Computed values

Crystal	Space group	Case	Theory	Remark	Result
Si	Fd-3m	interstitial Na at the 90° Shockley partial, Burgers vector 1/6⟨112⟩, line along ⟨110⟩, glide plane (111), core structure: glide set, with the single-period reconstruction, one defect per 15.4 Å of line	HSE06 on r2SCAN geometries	the same calculation in r2SCAN missed its lab check; the clean core has a lower form, which was corrected for	binding energy to the dislocation (positive if they attract, charge +1) 1.31 eV
SiC	F-43m	Cr on Si's site at the C core of the 90° Shockley partial, Burgers vector 1/6⟨112⟩, line along ⟨110⟩, glide plane (111), core structure: glide set, with the double-period reconstruction, one defect per 12.3 Å of line	HSE06 on r2SCAN geometries	the same calculation in r2SCAN missed its lab check in Si	binding energy to the dislocation (positive if they attract, Fermi level 0.55 eV above the valence band) 0.69 eV; binding energy to the dislocation (positive if they attract, Fermi level 2.23 eV above the valence band) 1.17 eV
gallium(III) arsenide	F-43m, cubic	N substituting for As at the As core of a 30° Shockley partial, Burgers vector 1/6⟨112⟩, line along ⟨110⟩, glide plane (111), core structure: glide set, with its core atoms paired along the line, one defect per 16.0 Å of line	HSE06 on r2SCAN geometries	the same calculation in r2SCAN missed its lab check in Si; includes the potential of a charged line, which depends on the cell	binding energy to the dislocation (positive if they attract, Fermi level 0.12 eV above the valence band) 0.64 eV; binding energy to the dislocation (positive if they attract, Fermi level 0.93 eV above the valence band) 1.15 eV